transition-state theory on r²SCAN+rVV10 predicts that the reaction Si-O + HF → Si-F + H-O of one molecule with one Si-O bond in carbon-doped oxide (SiCOH) with one CH3 per Si (amorphous Si22C22O33H66 model) (at a typical Si–O–Si linkage of 148°, breaking bond 1.63 Å, target Si bonded to 3 O and 1 C, leaving O to 2 Si) (remark: not checked against measurements; the glass is a bond-switching model; may be several orders of magnitude too high; a higher saddle may lie on the way; no tunnelling or back reaction) has a lg k at 25 °C (rate constant k in s⁻¹, reactant molecule already beside the bond) of -8.8 and a log10 per-bond rate (s⁻¹, equilibrated with 1 bar of gas, 25 °C) of -9.5.